Simulation summary

formula & symmetry & system & theory & remark & result \\
\hline
rock salt GaN with Li on 12.5% of the cation sites and Hf on 25% of the cation sites & - & stress-free, one quasi-random Ga30Hf12Li6N48 cell & LDA & not checked against measurements & unit-cell parameter a 4.335 Å \\
a-GaZnO (Ga:Zn = 1:1) & - & H atom (of a hydroxyl; nearest O at 0.970 and 2.19 Å; its O has Zn at 1.89 Å (which has 4 O), Zn at 1.98 Å (4 O)) at interstitial H (charge -1; as a hydroxyl; nearest metals Zn at 2.4 Å, Zn at 2.4 Å, Zn at 2.6 Å, Zn at 2.7 Å and Zn at 3.2 Å) & r2SCAN & such values missed their lab check, which had only other elements; a learned potential made the glass; metals trap two of the electrons; includes a lasting rearrangement of the glass & NQCC C_Q for ²H 0.286 MHz; η_Q 0.04 \\
V_O–H complex near the Al2O3/GaN(0001) interface & - & depth 1.1 Å in a-Al2O3 from interface 2 with the N face (000-1) of GaN & r2SCAN & one site in one model; the defect moves or rebonds away from this site; a lower structure may be missing; the passivant doesn't stay bonded at the defect; includes a wider rearrangement of the stack; its depth differs with its charge; not checked against measurements & binding energy of H relative to an interstitial H 5.1 Å into the amorphous Al2O3, E_F at the conduction-band minimum of GaN (positive = bound) -0.02 eV \\
Ni & Fm-3m & free-standing 0.46 nm diameter [110] nanowire, 4 atoms per repeat, 300 K, current along the wire & RPBE on rescaled PBEsol geometries & not checked against measurements & G_ball (ΔE_F = -0.2 eV) 4.11 G₀; G_ball (ΔE_F = -0.1 eV) 3.92 G₀; G_ball (ΔE_F = +0.1 eV) 3.98 G₀; G_ball (ΔE_F = +0.2 eV) 5.35 G₀ \\
reaction Ru(CH3)Cp(CO)2* → Ru(CH3)(CO)2* + (Cp)* on Ru(0001) precovered with 7.5 NH per nm² & - & supercell area of 1.59 nm² & rev-vdW-DF2 & this method missed its lab check on clean surfaces' barriers; the layer has a lower arrangement that the search missed; DFT didn't follow the whole path; an earlier saddle may be higher; the clean surface's value is doubtful; it binds differently on the clean surface & change in apparent activation energy relative to the clean surface, both measured from the gas phase 1.65 eV \\
α-cristobalite SiO2(101) with 4.9 single silanols per nm² & - & band of the symmetric Mo-Cl stretch of Cl bonded to Mo (mixed with the skeletal bend at Mo bonded to two Cl and three O; torsion of OH bonded to Si; one mode per cell) at the reacting site after the step O-MoOCl3* + H2O → O-MoOCl2(OH)* + HCl (earlier: MoOCl4 binds at O-H and loses Cl as HCl), 1.6 nm² cell & rev-vdW-DF2 & the product may have lower forms & average length of the stretching bonds 2.375 Å \\
amorphous oxide with a metal composition of In:Ga:Zn = 2:3:1 & - & In atom (with a share of the trapped electrons; neighbours O at 2.14, 2.15 and 2.17 Å; nearest metal Ga at 2.69 Å; 1.69 Å from the defect) at an O vacancy (charge 0; the missing O was bonded to 1 In and 2 Ga; nearest metals Ga at 1.6 Å, In at 1.7 Å, Ga at 2.8 Å, Ga at 3.2 Å and Ga at 3.6 Å) & r2SCAN & not checked against measurements; a learned potential made the glass; includes a lasting rearrangement of the glass; with the core hole its sign may differ & initial-state contribution to the In 1s binding energy shift from the average over In atoms in the defect-free film 0.19 eV; initial-state In 1s core-level binding energy shift relative to the same atom in the defect-free structure 0.27 eV \\
oxygen vacancy in amorphous mixed Sn–Zn oxide, metal ratio Sn:Zn = 1:1 & - & averaged over sites & HISS & a learned potential made the glass; not checked against measurements; some of its traps are shallow in r2SCAN, and may ionise in a larger cell & trap depth E_c − E_t (0/2+) 0.34 eV; E_C − ε(+2/0) after any downhill hop in each charge state 0.08 eV; thermodynamic +2/0 transition level measured down from the CBM, both charges on a single site 0.50 eV \\